DFT results

Formula	Space group	Method	Remark	Calculated band gap [eV]
RbK2O(NO2)	I4cm	HSE	-	1.16
monoclinic Rb3DyY2Se6	C2/m	HSE	4f levels left out	2.75
CsNaRuCl6	C2	HSE	-	1.89
trigonal K3Li2CuF8	P-3m1	HSE	-	2.18